rhombohedral ScYS2 in R-3m, No. 166
functional: r2SCAN meta-GGA
phonon-limited resistivity at 300 K along the best direction: 29.42 μΩ cm

rock-salt scandium monosulphide
functional: r2SCAN meta-GGA
phonon-limited resistivity at 300 K along the best direction: 31.75 μΩ cm

orthorhombic In4RhCa in Pmma, No. 51
functional: r2SCAN meta-GGA
phonon-limited resistivity at 300 K along the best direction: 12.31 μΩ cm

tetragonal Ag4Mg3 in I4/mmm, No. 139
functional: r2SCAN meta-GGA
phonon-limited resistivity at 300 K along the best direction: 4.62 μΩ cm

orthorhombic In3Pd4Sr2 in Cmce, No. 64
functional: r2SCAN meta-GGA
phonon-limited resistivity at 300 K along the best direction: 28.57 μΩ cm

niobium gallium carbide MAX phase in P6_3/mmc, No. 194
functional: r2SCAN meta-GGA
phonon-limited resistivity at 300 K along the best direction: 18.63 μΩ cm

orthorhombic Sn2Pb6Ca in Immm, No. 71
functional: DFT (PBEsol)
phonon-limited resistivity at 300 K along the best direction: 56.37 μΩ cm
ratio of the highest to the lowest resistivity by direction: 1.43
phonon-limited resistivity at 77 K by Ziman's formula: 16.02 μΩ cm
rise of the phonon-limited resistivity with temperature at 300 K: 0.336 % per K
Drude lifetime of the electrons at 300 K: 2.7 fs
plasma energy in PBEsol: 5.26 eV

tetragonal IrLaAs in I4_1md, No. 109
functional: DFT (PBEsol)
phonon-limited resistivity at 300 K along the best direction: 131.48 μΩ cm
ratio of the highest to the lowest resistivity by direction: 1.02
phonon-limited resistivity at 77 K by Ziman's formula: 28.81 μΩ cm
rise of the phonon-limited resistivity with temperature at 300 K: 0.343 % per K
Drude lifetime of the electrons at 300 K: 4.2 fs
plasma energy in PBEsol: 2.98 eV

BaMg3Hg2 in C2/m
functional: DFT (PBEsol)
phonon-limited resistivity at 300 K along the best direction: 29.56 μΩ cm
ratio of the highest to the lowest resistivity by direction: 2.50
phonon-limited resistivity at 77 K by Ziman's formula: 10.13 μΩ cm
rise of the phonon-limited resistivity with temperature at 300 K: 0.346 % per K
Drude lifetime of the electrons at 300 K: 8.9 fs
plasma energy in PBEsol: 3.36 eV

FeNi4 in I4/m
functional: DFT (PBEsol)
phonon-limited resistivity at 300 K along the best direction: 2.25 μΩ cm
mean spin polarisation of a current that phonons alone scatter: 96 %
size of the mean spin polarisation of a current that phonons alone scatter: 96 %
largest spin polarisation along any direction of a current that phonons alone scatter: 96 %

orthorhombic Ti2Ge3Si in Pmma, No. 51
functional: r2SCAN meta-GGA
phonon-limited resistivity at 300 K along the best direction: 17.16 μΩ cm

monoclinic CaBa2Ge2N2 in P2_1/m, No. 11
functional: DFT (PBEsol)
phonon-limited resistivity at 300 K along the best direction: 19.92 μΩ cm
ratio of the highest to the lowest resistivity by direction: 77.39
phonon-limited resistivity at 77 K by Ziman's formula: 9.14 μΩ cm
rise of the phonon-limited resistivity with temperature at 300 K: 0.380 % per K
Drude lifetime of the electrons at 300 K: 20.4 fs
plasma energy in PBEsol: 2.04 eV

tetragonal CuNb2 in P4/nmm, No. 129
functional: r2SCAN meta-GGA
phonon-limited resistivity at 300 K along the best direction: 23.08 μΩ cm

tetragonal Ir3Fe5 in P4/mmm, No. 123
functional: DFT (PBEsol)
phonon-limited resistivity at 300 K along the best direction: 21.81 μΩ cm
mean spin polarisation of a current that phonons alone scatter: 54 %
size of the mean spin polarisation of a current that phonons alone scatter: 54 %
largest spin polarisation along any direction of a current that phonons alone scatter: 56 %

monoclinic Au2SrSb2 in P2_1/m, No. 11
functional: DFT (PBEsol)
phonon-limited resistivity at 300 K along the best direction: 32.18 μΩ cm
ratio of the highest to the lowest resistivity by direction: 3.13
phonon-limited resistivity at 77 K by Ziman's formula: 9.71 μΩ cm
rise of the phonon-limited resistivity with temperature at 300 K: 0.340 % per K
Drude lifetime of the electrons at 300 K: 7.9 fs
plasma energy in PBEsol: 3.79 eV

YZr3N4 in Cmmm
functional: DFT (PBEsol)
phonon-limited resistivity at 300 K along the best direction: 13.88 μΩ cm
ratio of the highest to the lowest resistivity by direction: 1.04
phonon-limited resistivity at 77 K by Ziman's formula: 1.09 μΩ cm
rise of the phonon-limited resistivity with temperature at 300 K: 0.447 % per K
Drude lifetime of the electrons at 300 K: 7.2 fs
plasma energy in PBEsol: 6.88 eV